Relaxed structures from a DFT study of the etch step (*N)2SiCl2 + HCl(g) → (*N)SiCl3 + *NH (HCl breaking the Si-N back bond; once the site has reacted with 1 HCl; the site also has a dative bond to *NH2) on β-Si3N4(0001) with 6.0 Cl and 6.0 NH per nm²

They can include metastable forms, forms that only their symmetry keeps from distorting, and reference structures, such as a clean host or a free molecule. Many lattices were held, and may come from another functional. Learned potentials proposed many of the starting structures, and made any amorphous part.

A slab (11 Cl, 29 H, 60 N and 45 Si atoms), relaxed in r2SCAN+rVV10 with the first 60 atoms held:
145
Lattice="13.1581 0 0 -6.5791 11.3953 0 0 0 25" pbc="T T F"
H 10.907 0.976 6
H 6.859 1.361 6
H 1.971 1.461 6
H 4.328 4.775 6
H 0.28 5.159 6
H 8.55 5.26 6
H -2.251 8.573 6
H 6.859 8.958 6
H 1.971 9.058 6
H 4.546 1.866 6.36
H -0.657 2.727 6.36
H 9.269 3.005 6.359
H -2.033 5.664 6.36
H 5.922 6.525 6.36
H 2.689 6.803 6.359
H 4.546 9.463 6.36
H -0.657 10.323 6.36
H -3.89 10.602 6.359
N 8.772 0 7.197
Si 10.487 0.212 7.197
Si 7.731 1.379 7.197
Si 1.52 2.207 7.197
N -0.203 2.392 7.197
N 4.609 2.426 7.197
N 8.752 2.779 7.197
N 2.193 3.798 7.197
Si 3.908 4.011 7.197
Si 1.152 5.177 7.197
Si 8.099 6.006 7.197
N -1.97 6.225 7.197
N 6.376 6.191 7.197
N 2.173 6.577 7.197
N -4.386 7.597 7.197
Si -2.672 7.809 7.197
Si 7.731 8.975 7.197
Si 1.52 9.804 7.197
N -0.203 9.989 7.197
N 4.609 10.023 7.197
N -4.406 10.375 7.197
N 4.386 0 8.649
N 10.985 1.02 8.649
N 1.97 1.372 8.649
N 6.783 1.406 8.649
Si 5.059 1.591 8.649
Si -1.152 2.42 8.649
Si 9.251 3.586 8.649
N -2.193 3.799 8.649
N 4.406 4.818 8.649
N 0.203 5.205 8.649
N 8.549 5.171 8.649
Si -1.52 5.389 8.649
Si 5.427 6.218 8.649
Si 2.672 7.384 8.649
N 4.386 7.597 8.649
N -2.173 8.617 8.649
N 1.97 8.969 8.649
N 6.782 9.003 8.649
Si 5.059 9.188 8.649
Si -1.152 10.017 8.649
Si -3.908 11.183 8.649
N 8.772 -0.001 10.104
Si 10.488 0.205 10.097
Si 7.736 1.383 10.098
Si 1.513 2.209 10.094
N -0.214 2.388 10.097
N 4.617 2.419 10.097
N 8.754 2.789 10.097
N 2.192 3.799 10.104
Si 3.909 4.004 10.097
Si 1.156 5.183 10.097
Si 8.092 6.008 10.098
N -1.96 6.217 10.097
N 6.365 6.187 10.097
N 2.175 6.589 10.098
N -4.385 7.597 10.101
Si -2.669 7.802 10.098
Si 7.736 8.98 10.098
Si 1.512 9.805 10.098
N -0.215 9.985 10.097
N 4.618 10.016 10.096
N -4.405 10.387 10.096
N 10.966 1.027 11.549
N 1.987 1.383 11.545
N 6.785 1.387 11.549
N 4.387 4.826 11.548
N 0.206 5.185 11.549
N 8.563 5.182 11.549
N 1.985 8.981 11.55
N 6.786 8.986 11.549
Si 5.07 1.586 11.556
Si -1.162 2.412 11.554
Si 9.248 3.596 11.556
N -2.193 3.798 11.645
Si -1.511 5.385 11.557
Si 5.419 6.212 11.556
Si 2.67 7.396 11.556
N 4.386 7.597 11.644
N -2.19 8.622 11.55
Si 5.07 9.184 11.556
Si -1.159 10.009 11.558
Si -3.909 11.191 11.557
N -2.193 11.394 11.646
N -0.141 2.388 12.918
N 4.579 2.48 12.92
N 8.72 2.726 12.921
N 6.436 6.186 12.92
N -1.997 6.278 12.923
N 2.14 6.526 12.922
N -0.141 9.986 12.922
N 4.579 10.077 12.919
N -4.44 10.323 12.923
Si 10.465 0.22 12.991
Si 7.735 1.356 12.992
Si 1.538 2.229 12.977
Si 3.888 4.019 12.99
Si 1.156 5.156 12.989
Si 8.115 6.02 12.992
Si -2.694 7.815 12.992
Si 7.733 8.951 12.992
Si 1.538 9.819 12.993
N 8.772 0 13.06
N 2.194 3.8 13.058
N -4.387 7.596 13.055
H 4.608 1.961 13.79
H -0.605 2.639 13.783
H 9.173 2.994 13.787
H -2.005 5.747 13.786
H 5.979 6.45 13.785
H 2.591 6.796 13.788
H 4.595 9.553 13.786
H -0.601 10.234 13.79
H -3.957 10.558 13.783
Cl 10.972 1.096 14.792
Cl 2.058 1.342 14.781
Cl 6.724 1.351 14.793
Cl 4.384 4.893 14.794
Cl 0.146 5.135 14.794
Cl 8.627 5.149 14.793
Cl -2.202 8.702 14.792
Cl 2.053 8.947 14.792
Cl 6.718 8.941 14.788
H 0.739 2.404 16.547
Cl 0.031 2.348 17.622
Cl -4.552 10.605 17.724
H 1.22 0.208 17.837

A slab (11 Cl, 29 H, 60 N and 45 Si atoms), relaxed in r2SCAN+rVV10 with the first 60 atoms held:
145
Lattice="13.1581 0 0 -6.5791 11.3953 0 0 0 25" pbc="T T F"
H 10.907 0.976 6
H 6.859 1.361 6
H 1.971 1.461 6
H 4.328 4.775 6
H 0.28 5.159 6
H 8.55 5.26 6
H -2.251 8.573 6
H 6.859 8.958 6
H 1.971 9.058 6
H 4.546 1.866 6.36
H -0.657 2.727 6.36
H 9.269 3.005 6.359
H -2.033 5.664 6.36
H 5.922 6.525 6.36
H 2.689 6.803 6.359
H 4.546 9.463 6.36
H -0.657 10.323 6.36
H -3.89 10.602 6.359
N 8.772 0 7.197
Si 10.487 0.212 7.197
Si 7.731 1.379 7.197
Si 1.52 2.207 7.197
N -0.203 2.392 7.197
N 4.609 2.426 7.197
N 8.752 2.779 7.197
N 2.193 3.798 7.197
Si 3.908 4.011 7.197
Si 1.152 5.177 7.197
Si 8.099 6.006 7.197
N -1.97 6.225 7.197
N 6.376 6.191 7.197
N 2.173 6.577 7.197
N -4.386 7.597 7.197
Si -2.672 7.809 7.197
Si 7.731 8.975 7.197
Si 1.52 9.804 7.197
N -0.203 9.989 7.197
N 4.609 10.023 7.197
N -4.406 10.375 7.197
N 4.386 0 8.649
N 10.985 1.02 8.649
N 1.97 1.372 8.649
N 6.783 1.406 8.649
Si 5.059 1.591 8.649
Si -1.152 2.42 8.649
Si 9.251 3.586 8.649
N -2.193 3.799 8.649
N 4.406 4.818 8.649
N 0.203 5.205 8.649
N 8.549 5.171 8.649
Si -1.52 5.389 8.649
Si 5.427 6.218 8.649
Si 2.672 7.384 8.649
N 4.386 7.597 8.649
N -2.173 8.617 8.649
N 1.97 8.969 8.649
N 6.782 9.003 8.649
Si 5.059 9.188 8.649
Si -1.152 10.017 8.649
Si -3.908 11.183 8.649
N 8.771 -0.001 10.105
Si 10.488 0.205 10.097
Si 7.736 1.383 10.098
Si 1.513 2.21 10.095
N -0.214 2.388 10.097
N 4.617 2.419 10.097
N 8.754 2.789 10.097
N 2.192 3.799 10.107
Si 3.909 4.004 10.097
Si 1.157 5.183 10.097
Si 8.092 6.008 10.098
N -1.961 6.217 10.097
N 6.365 6.187 10.097
N 2.175 6.589 10.097
N -4.385 7.597 10.104
Si -2.669 7.802 10.098
Si 7.736 8.98 10.098
Si 1.512 9.805 10.098
N -0.215 9.985 10.097
N 4.618 10.016 10.097
N -4.404 10.387 10.097
N 10.966 1.027 11.548
N 1.986 1.384 11.546
N 6.785 1.388 11.55
N 4.388 4.825 11.549
N 0.206 5.186 11.549
N 8.563 5.182 11.549
N 1.984 8.981 11.55
N 6.786 8.986 11.549
N 4.386 -0.001 11.646
Si 5.07 1.586 11.556
Si -1.162 2.412 11.554
Si 9.248 3.596 11.556
N -2.193 3.798 11.645
Si -1.511 5.385 11.557
Si 5.42 6.212 11.556
Si 2.67 7.396 11.556
N 4.386 7.597 11.644
N -2.189 8.622 11.55
Si 5.07 9.185 11.556
Si -1.159 10.009 11.558
Si -3.909 11.191 11.557
N -0.141 2.389 12.918
N 4.578 2.48 12.92
N 8.72 2.726 12.921
N 6.436 6.186 12.921
N -1.998 6.278 12.923
N 2.141 6.526 12.921
N -0.141 9.987 12.922
N 4.579 10.077 12.919
N -4.439 10.324 12.923
Si 10.465 0.219 12.991
Si 7.735 1.356 12.992
Si 1.537 2.229 12.978
Si 3.888 4.019 12.99
Si 1.156 5.157 12.989
Si 8.116 6.021 12.992
Si -2.694 7.815 12.992
Si 7.733 8.952 12.993
Si 1.538 9.819 12.993
N 8.772 0 13.06
N 2.194 3.8 13.059
N -4.387 7.596 13.055
H 4.604 1.96 13.79
H -0.606 2.638 13.784
H 9.176 2.992 13.786
H -2.007 5.746 13.785
H 5.979 6.453 13.785
H 2.593 6.795 13.788
H 4.593 9.553 13.787
H -0.601 10.24 13.789
H -3.96 10.562 13.784
Cl 10.969 1.097 14.792
Cl 2.054 1.344 14.784
Cl 6.724 1.352 14.793
Cl 4.384 4.893 14.795
Cl 0.145 5.138 14.792
Cl 8.628 5.149 14.793
Cl -2.2 8.7 14.791
Cl 2.051 8.946 14.792
Cl 6.72 8.943 14.789
H 0.737 2.502 16.547
Cl -0.042 2.454 17.571
H 1.092 0.302 17.839
Cl -4.706 10.676 17.772

A slab (11 Cl, 29 H, 60 N and 45 Si atoms), relaxed in r2SCAN+rVV10 with the first 60 atoms held:
145
Lattice="13.1581 0 0 -6.5791 11.3953 0 0 0 25" pbc="T T F"
H 10.907 0.976 6
H 6.859 1.361 6
H 1.971 1.461 6
H 4.328 4.775 6
H 0.28 5.159 6
H 8.55 5.26 6
H -2.251 8.573 6
H 6.859 8.958 6
H 1.971 9.058 6
H 4.546 1.866 6.36
H -0.657 2.727 6.36
H 9.269 3.005 6.359
H -2.033 5.664 6.36
H 5.922 6.525 6.36
H 2.689 6.803 6.359
H 4.546 9.463 6.36
H -0.657 10.323 6.36
H -3.89 10.602 6.359
N 8.772 0 7.197
Si 10.487 0.212 7.197
Si 7.731 1.379 7.197
Si 1.52 2.207 7.197
N -0.203 2.392 7.197
N 4.609 2.426 7.197
N 8.752 2.779 7.197
N 2.193 3.798 7.197
Si 3.908 4.011 7.197
Si 1.152 5.177 7.197
Si 8.099 6.006 7.197
N -1.97 6.225 7.197
N 6.376 6.191 7.197
N 2.173 6.577 7.197
N -4.386 7.597 7.197
Si -2.672 7.809 7.197
Si 7.731 8.975 7.197
Si 1.52 9.804 7.197
N -0.203 9.989 7.197
N 4.609 10.023 7.197
N -4.406 10.375 7.197
N 4.386 0 8.649
N 10.985 1.02 8.649
N 1.97 1.372 8.649
N 6.783 1.406 8.649
Si 5.059 1.591 8.649
Si -1.152 2.42 8.649
Si 9.251 3.586 8.649
N -2.193 3.799 8.649
N 4.406 4.818 8.649
N 0.203 5.205 8.649
N 8.549 5.171 8.649
Si -1.52 5.389 8.649
Si 5.427 6.218 8.649
Si 2.672 7.384 8.649
N 4.386 7.597 8.649
N -2.173 8.617 8.649
N 1.97 8.969 8.649
N 6.782 9.003 8.649
Si 5.059 9.188 8.649
Si -1.152 10.017 8.649
Si -3.908 11.183 8.649
Si 10.486 0.195 10.086
Si 7.742 1.369 10.088
N -0.209 2.381 10.093
N 4.617 2.433 10.084
N 8.764 2.778 10.093
N 2.19 3.782 10.121
Si 3.9 4.014 10.093
Si 1.158 5.163 10.1
Si 8.091 6.011 10.095
N -1.947 6.221 10.1
N 6.367 6.189 10.091
N 2.159 6.583 10.091
N -4.384 7.599 10.103
Si -2.669 7.808 10.099
Si 7.739 8.989 10.097
Si 1.504 9.798 10.098
N -0.219 9.985 10.099
N 4.62 10.017 10.093
N -4.413 10.405 10.108
N 2.199 11.383 10.092
Si 1.528 2.183 10.166
N 10.969 1.016 11.547
N 6.794 1.348 11.525
Si 5.088 1.619 11.539
Si -1.198 2.415 11.487
N 4.325 4.893 11.515
N 8.562 5.173 11.541
Si 5.411 6.228 11.54
Si 2.67 7.387 11.545
N -2.206 8.638 11.546
N 1.964 8.963 11.548
N 6.773 8.961 11.535
Si 5.068 9.187 11.549
N 4.38 0.032 11.631
Si 9.238 3.591 11.551
N -2.193 3.801 11.647
N 0.215 5.127 11.57
Si -1.501 5.393 11.559
N 4.38 7.611 11.635
Si -1.18 10.033 11.553
Si -3.923 11.205 11.59
N 1.95 1.386 11.675
N 4.816 2.663 12.849
N 8.722 2.703 12.905
N 6.428 6.177 12.903
N -2.009 6.285 12.907
N 2.164 6.507 12.908
N -0.176 9.977 12.927
N 4.589 10.089 12.913
N -4.47 10.277 12.913
Si 10.411 0.198 12.973
Si 7.723 1.341 12.973
N -0.187 2.321 12.953
Si 3.908 4.07 12.974
Si 1.191 5.138 13.005
Si 8.105 6.001 12.985
Si -2.709 7.823 12.985
Si 7.711 8.913 12.982
Si 1.498 9.794 12.985
N 2.158 11.365 13.022
N 2.216 3.764 13.137
N 8.761 7.571 13.052
Si 1.689 2.135 13.336
H -0.505 1.48 13.451
H -0.504 3.029 13.628
H 4.928 2.184 13.734
H 9.132 2.997 13.783
H -1.984 5.776 13.782
H 5.967 6.414 13.774
H 2.61 6.787 13.774
H 4.6 9.563 13.78
H -0.634 10.25 13.789
H -4.024 10.537 13.787
Cl 3.218 1.034 14.481
Cl 10.87 1.076 14.774
Cl 6.767 1.331 14.801
Cl 4.38 4.964 14.784
Cl 8.609 5.119 14.783
Cl 0.119 5.248 14.756
Cl -2.215 8.679 14.792
Cl 2.032 8.933 14.784
Cl 6.692 8.905 14.778
Cl 0.787 2.116 15.419
Cl 5.782 11.019 17.767
H 4.814 10.474 18.399

A slab (11 Cl, 29 H, 60 N and 45 Si atoms), relaxed in r2SCAN+rVV10 with the first 60 atoms held:
145
Lattice="13.1581 0 0 -6.5791 11.3953 0 0 0 25" pbc="T T F"
H 10.907 0.976 6
H 6.859 1.361 6
H 1.971 1.461 6
H 4.328 4.775 6
H 0.28 5.159 6
H 8.55 5.26 6
H -2.251 8.573 6
H 6.859 8.958 6
H 1.971 9.058 6
H 4.546 1.866 6.36
H -0.657 2.727 6.36
H 9.269 3.005 6.359
H -2.033 5.664 6.36
H 5.922 6.525 6.36
H 2.689 6.803 6.359
H 4.546 9.463 6.36
H -0.657 10.323 6.36
H -3.89 10.602 6.359
N 8.772 0 7.197
Si 10.487 0.212 7.197
Si 7.731 1.379 7.197
Si 1.52 2.207 7.197
N -0.203 2.392 7.197
N 4.609 2.426 7.197
N 8.752 2.779 7.197
N 2.193 3.798 7.197
Si 3.908 4.011 7.197
Si 1.152 5.177 7.197
Si 8.099 6.006 7.197
N -1.97 6.225 7.197
N 6.376 6.191 7.197
N 2.173 6.577 7.197
N -4.386 7.597 7.197
Si -2.672 7.809 7.197
Si 7.731 8.975 7.197
Si 1.52 9.804 7.197
N -0.203 9.989 7.197
N 4.609 10.023 7.197
N -4.406 10.375 7.197
N 4.386 0 8.649
N 10.985 1.02 8.649
N 1.97 1.372 8.649
N 6.783 1.406 8.649
Si 5.059 1.591 8.649
Si -1.152 2.42 8.649
Si 9.251 3.586 8.649
N -2.193 3.799 8.649
N 4.406 4.818 8.649
N 0.203 5.205 8.649
N 8.549 5.171 8.649
Si -1.52 5.389 8.649
Si 5.427 6.218 8.649
Si 2.672 7.384 8.649
N 4.386 7.597 8.649
N -2.173 8.617 8.649
N 1.97 8.969 8.649
N 6.782 9.003 8.649
Si 5.059 9.188 8.649
Si -1.152 10.017 8.649
Si -3.908 11.183 8.649
Si 10.486 0.195 10.086
Si 7.742 1.369 10.089
N -0.209 2.381 10.093
N 4.617 2.433 10.084
N 8.764 2.778 10.093
N 2.19 3.781 10.12
Si 3.9 4.013 10.093
Si 1.158 5.163 10.1
Si 8.091 6.011 10.095
N -1.947 6.222 10.1
N 6.367 6.189 10.092
N 2.159 6.583 10.091
N -4.384 7.598 10.102
Si -2.669 7.808 10.099
Si 7.739 8.988 10.096
Si 1.504 9.798 10.098
N -0.22 9.984 10.098
N 4.621 10.017 10.093
N -4.414 10.405 10.108
N 2.199 11.383 10.094
Si 1.527 2.183 10.166
N 10.972 1.013 11.549
N 6.795 1.348 11.526
Si 5.089 1.619 11.54
Si -1.198 2.414 11.488
N 4.326 4.892 11.515
N 8.561 5.173 11.541
Si 5.41 6.227 11.54
Si 2.669 7.387 11.545
N -2.206 8.638 11.547
N 1.963 8.963 11.549
N 6.773 8.961 11.534
Si 5.067 9.185 11.548
N 4.38 0.032 11.629
Si 9.238 3.591 11.551
N -2.192 3.801 11.646
N 0.214 5.125 11.57
Si -1.501 5.393 11.558
N 4.379 7.611 11.634
Si -1.18 10.033 11.553
Si -3.922 11.206 11.59
N 1.949 1.385 11.675
N 4.816 2.663 12.849
N 8.725 2.701 12.905
N 6.428 6.178 12.903
N -2.01 6.285 12.907
N 2.165 6.506 12.908
N -0.177 9.979 12.927
N 4.587 10.084 12.913
N -4.47 10.276 12.912
Si 10.412 0.194 12.975
Si 7.724 1.34 12.975
N -0.187 2.325 12.953
Si 3.907 4.07 12.975
Si 1.191 5.138 13.005
Si 8.104 6 12.986
Si -2.708 7.822 12.986
Si 7.714 8.912 12.977
Si 1.497 9.792 12.988
N 2.158 11.364 13.022
N 2.215 3.764 13.133
N 8.761 7.57 13.055
Si 1.689 2.136 13.336
H -0.508 1.488 13.457
H -0.5 3.037 13.625
H 4.929 2.185 13.734
H 9.138 2.993 13.783
H -1.987 5.774 13.782
H 5.962 6.393 13.777
H 2.608 6.788 13.775
H 4.57 9.548 13.774
H -0.633 10.26 13.787
H -4.022 10.539 13.785
Cl 3.222 1.029 14.477
Cl 10.876 1.065 14.781
Cl 6.768 1.331 14.801
Cl 4.381 4.964 14.783
Cl 8.607 5.115 14.782
Cl 0.12 5.246 14.756
Cl -2.217 8.678 14.795
Cl 2.031 8.933 14.784
Cl 6.688 8.907 14.775
Cl 0.795 2.12 15.414
H 7.503 8.519 17.466
Cl 6.696 8.672 18.446
